We ran rev-vdW-DF2 on the elementary step CH3CH2I(ad) → C2H5(ad) + I(ad) on acac-modified Rh(111) (ligand density 1.9 nm⁻²) (1.57 nm² cell, acac: acetylacetonate) (remark: this method missed its lab check on clean surfaces' barriers; any barrier to entering the layer is left out) and found that its energy of the transition state relative to the gas-phase reactant is -0.74 eV.

We ran r2SCAN on r2SCAN+rVV10 geometries on an F atom (bonded to C; F-C 1.35 Å) of intact adsorbed hexafluorobutadiene on fluorinated monoclinic HfO2(-111), with 18.3 F per nm² (coverage 0.76 per nm²) (remark: the surface is metastable, as it has a lower form) and found that its Bader charge of F (ground state) is -0.64 e, its Bader charge of F (with the core hole, counting its charge) is 0.07 e and its adsorbate's gain of Bader electrons with the core hole (which overstates the charge transfer) is 0.04.